According to a mean-field microkinetic model on RPBE//rev-vdW-DF2 (worse than guessing on published processes), the Ru(acac)2(CO)$_{2}$/Si$_{2}$H$_{6}$ thermal ALD process for Ru on Ru(0001) (doses: 10 Pa for 2 s then 100 Pa for 10 s, with 5 s purges, acac: acetylacetonate) (remark: this model missed its lab check; the model has no sink for the precursor's carbon, so any that stays limits growth; no growth of Ru, with solid Ru2Si3 favoured; that may be false, as this functional puts deposition too far uphill) has a net GPC (Ru, 100 °C) of 0.00 atoms/nm², a net GPC (Ru, 200 °C) of 0.00 atoms/nm², a net GPC (Ru, 300 °C) of 0.00 atoms/nm² and a net GPC (Ru, 400 °C) of 0.00 atoms/nm².